Simulation summary

the lanthanum osmium germanide LaOsGe3 (I4mm) was studied in PBE, where its net magnetic moment μ equals 0.00 μ_B/atom.
HgIn2Se4 (Fd-3m) was studied in r2SCAN+rVV10, where its net magnetic moment μ equals 0.00 μ_B/atom.
NaCaBN2 (Cmcm) was studied in HSE06, where its net magnetic moment μ equals 0.00 μ_B/atom.
LiAsSe2 (Cc) was studied in r2SCAN, where its net magnetic moment μ equals 0.00 μ_B/atom.
Pb2ZnF6 (Cm) was studied in HSE06, where its net magnetic moment μ equals 0.00 μ_B/atom.
Within r2SCAN, YGeB (P-6m2) is found to have a net magnetic moment μ of 0.00 μ_B/atom.
Within r2SCAN+U, the silver nickel fluoride AgNiF6 (P-1) is found to have a net magnetic moment μ of 0.00 μ_B/atom.
Within r2SCAN+U, the gold vanadium fluoride AuVF7 (Cm) is found to have a net magnetic moment μ of 0.00 μ_B/atom.
Within r2SCAN, ordered Cs0.5Na0.5F (Cmcm) is found to have a net magnetic moment μ of 0.00 μ_B/atom.
Within r2SCAN, Tl2TaF7 (P-4m2) is found to have a net magnetic moment μ of 0.00 μ_B/atom.
the manganese tantalum fluoride MnTaF7 (Imma) was studied in r2SCAN+U, where its net magnetic moment μ equals 0.00 μ_B/atom.
Within PBE, iron oxychloride (Pmmn) is found to have a net magnetic moment μ of 0.00 μ_B/atom.
the cesium strontium manganese sulfide Cs4SrMnS4 (I222) was studied in PBE, where its net magnetic moment μ equals 0.00 μ_B/atom.
hexagonal BaTiS3 (P63/mmc) was studied in r2SCAN+rVV10, where its net magnetic moment μ equals 0.00 μ_B/atom.
RbYbBr3 (Pnma) was studied in r2SCAN, where its net magnetic moment μ equals 0.00 μ_B/atom.
the beryllium chromium oxide Be2CrO3 (P4_2/mmc) was studied in r2SCAN+U, where its net magnetic moment μ equals 0.00 μ_B/atom.
Within r2SCAN, double perovskite Ba2ScSbO6 is found to have a net magnetic moment μ of 0.00 μ_B/atom.
intermetallic SrSn3 (R-3m) was studied in r2SCAN, where its net magnetic moment μ equals 0.00 μ_B/atom.
Within HSE06, magnesium aluminate spinel is found to have a net magnetic moment μ of 0.00 μ_B/atom.
Al5CrO6(OH)6 (Pm) was studied in r2SCAN+U, where its net magnetic moment μ equals 0.00 μ_B/atom.
Within r2SCAN, α-europium(II) metaborate (remark: the magnetic order is undecided) is found to have a net magnetic moment μ of 1.00 μ_B/atom.
Within r2SCAN+rVV10, ScHf2TiN5 (Cm) is found to have a net magnetic moment μ of 0.00 μ_B/atom.
Within PBE, the scandium chromium iron boride ScCrFeB6 (Imm2) is found to have a net magnetic moment μ of 0.00 μ_B/atom.
Within r2SCAN, the barium cobalt oxide BaCoO2 (I-42d) is found to have a net magnetic moment μ of 0.00 μ_B/atom.
Within r2SCAN, intermetallic Sc2Os (I4/mmm) is found to have a net magnetic moment μ of 0.00 μ_B/atom.
the lithium iron molybdenum oxide Li2Fe2MoO5 (Cm) was studied in r2SCAN+U, where its net magnetic moment μ equals 0.00 μ_B/atom.
Within r2SCAN, intermetallic CeLu (R-3m) (remark: the magnetic order is undecided) is found to have a net magnetic moment μ of 0.00 μ_B/atom.
the potassium manganese tungsten bromide KMnWBr6 (P222_1) was studied in r2SCAN+U+rVV10, where its net magnetic moment μ equals 0.00 μ_B/atom.
Ta4Ir7Si6 (Im-3m) was studied in PBE, where its net magnetic moment μ equals 0.13 μ_B/atom.
Within r2SCAN+rVV10, GeNF (Iba2) is found to have a net magnetic moment μ of 0.00 μ_B/atom.
intermetallic MnCoPtAl (R-3m) was studied in r2SCAN, where its net magnetic moment μ equals 1.25 μ_B/atom.
intermetallic MnSn (P6_3/mmc) was studied in PBE, where its net magnetic moment μ equals 0.00 μ_B/atom.